Computed values

We ran PBEsol on Te diffusion along the Σ5(310)[001] STGB in fcc Ag (remark: the same calculation in r2SCAN missed its lab check) and found that its segregation energy from its most stable site in bulk Ag (negative if bound) is -0.70 eV.